DFT results

| crystal | symmetry | functional | result |
|---|---|---|---|
| Na3CuZn2As3 | P-62m | r2SCAN+rVV10 | ΔEf -0.40 eV/atom |
| W3O4Cl8 | P1, No. 1 | r2SCAN meta-GGA | ΔEf -1.54 eV/atom |
| MnLi2O2 | Immm, No. 71 | r2SCAN meta-GGA | energy above the convex hull of competing phases 15 meV atom⁻¹ |
| CaLiN | Pnma, No. 62 | an optimally tuned hybrid (PBE-based) | theoretical Eg,dir − Eg,fund (OT hybrid functional) 0.00 eV; tuned short-range Hartree–Fock exchange fraction 17.4 %; spread Ω of the Wannier function used in the optimal tuning 1.97 Å² |